Computed values

Mg3Au2In4 (C2/m) by MS1 (remark: doubtful: it includes the strain energy of another functional's geometry) -> formation energy -0.3 eV/atom
(10-10) Gd1 K1 Te2 surface (R-3m), 7.7 Å slab by r2SCAN meta-GGA -> ionization potential 4.7 eV
Mo3 Se7 Te1 Ti1 (P1) by OFR2 -> density of states within about 0.4 eV of the Fermi level 0.398 states/eV per atom
Ca1 La2 Ru1 (C2/m), neutral Ru on the La site (Ru_{La}) (3-fold site), 24-atom supercell, referenced to the pure elements by PET-OMat-S (machine-learned potential) -> formation energy 2.1 eV